Task: estimate the HISS result for a regular O atom (as a self-trapping site) near the interface of amorphous HfO2 on amorphous SiO2 (1.1 Å into the amorphous HfO2 from interface 1, at a site bonded to 2 Hf) (remark: one site in one model; shallow levels aren't counted).
Answer: energetically favored charge state with the Fermi level at the top of the valence band of amorphous HfO2 2 e and stable defect charge for the Fermi level at the bottom of the conduction band of amorphous HfO2 0.00 e